Calculated properties

1. bare MgO(100), ordered monolayer of the sulfonic acid C18H38O3S (R-SO3H → RSO3* + H*, R = octadecyl, H* on a surface anion), 3.79 molecules per nm², 1 per cell: rev-vdW-DF2 (remark: this kind of calculation missed its lab check) film thickness from the topmost atom of the uncoated substrate to the topmost atom of the monolayer, ignoring hydrogen 18.1 angstrom
2. pristine RuO2(110), ordered monolayer of the phosphonic acid C4H11O3P (R-PO(OH)2 → RPO3H* + H*, R = butyl, H* on a surface anion), 3.4 molecules/nm², 2 per cell: rev-vdW-DF2 (remark: this kind of calculation missed its lab check; r2SCAN+rVV10's magnetism here may be an artefact; a proton has passed between the heads, so the equation gives their average form; without spin, though the layer may be magnetic) film thickness from the topmost atom of the uncoated substrate to the topmost atom of the monolayer, ignoring hydrogen 5.1 angstrom
3. adsorbate-free Ru(0001) surface, ordered monolayer of the carboxylic acid C8H8O2 (R-COOH → RCOO* + ½ H2, R = benzyl), 3.17 molecules/nm², 1 per cell: rev-vdW-DF2 (remark: this kind of calculation missed its lab check) film thickness from the topmost atom of the uncoated substrate to the topmost atom of the monolayer, ignoring hydrogen 6.3 angstrom
4. uncoated rutile-phase TiO2(110), ordered monolayer of the alcohol C12H26O (R-OH → RO* + H*, R = dodecyl, H* on a surface anion), 5.23 molecules/nm², 2 per cell: rev-vdW-DF2 (remark: this kind of calculation missed its lab check; sensitive to the slab's thickness; not every molecule is bonded to the surface; protons moved, so the layer isn't quite the equation's product) film thickness from the topmost atom of the uncoated substrate to the topmost atom of the monolayer, ignoring hydrogen 14.8 angstrom
5. adsorbate-free Cu(110) surface, ordered monolayer of the amine C8H19N (R-NH2 → RNH2*, R = octyl), 4.46 molecules/nm², 2 per cell: rev-vdW-DF2 (remark: this kind of calculation missed its lab check) film thickness from the topmost atom of the uncoated substrate to the topmost atom of the monolayer, ignoring hydrogen 10.0 angstrom
6. clean α-Al2O3(1-102) surface, ordered monolayer of the amine C12H27N (R-NH2 → RNH2*, R = dodecyl), 2.74 molecules/nm², 2 per cell: rev-vdW-DF2 (remark: this kind of calculation missed its lab check) film thickness from the topmost atom of the uncoated substrate to the topmost atom of the monolayer, ignoring hydrogen 8.7 angstrom
7. bare Rh(111), ordered monolayer of the carboxylic acid C9H18O2 (R-COOH → RCOO* + ½ H2, R = octyl), 4.6 molecules per nm², 2 per cell: rev-vdW-DF2 (remark: this kind of calculation missed its lab check) film thickness from the topmost atom of the uncoated substrate to the topmost atom of the monolayer, ignoring hydrogen 10.8 angstrom
8. pristine RuAl(110), ordered monolayer of the amine C12H27N (R-NH2 → RNH2*, R = dodecyl), 3.19 molecules/nm², 2 per cell: rev-vdW-DF2 (remark: this kind of calculation missed its lab check; r2SCAN+rVV10's magnetism here may be an artefact) film thickness from the topmost atom of the uncoated substrate to the topmost atom of the monolayer, ignoring hydrogen 10.6 angstrom
9. bare m-ZrO2(001) surface, ordered monolayer of the carboxylic acid C11H5F17O2 (R-COOH → RCOO* + H*, R = 1H,1H,2H,2H-perfluorodecyl, H* on a surface anion), 3.73 molecules/nm², 1 per cell: rev-vdW-DF2 (remark: this kind of calculation missed its lab check; includes a rearrangement of the surface) film thickness from the topmost atom of the uncoated substrate to the topmost atom of the monolayer, ignoring hydrogen 14.4 angstrom
10. bare w-ZnO(10-10), ordered monolayer of the carboxylic acid C7HF5O2 (R-COOH → RCOO* + H*, R = pentafluorophenyl, H* on a surface anion), 3.98 molecules/nm², 2 per cell: rev-vdW-DF2 (remark: this kind of calculation missed its lab check) film thickness from the topmost atom of the uncoated substrate to the topmost atom of the monolayer, ignoring hydrogen 8.0 angstrom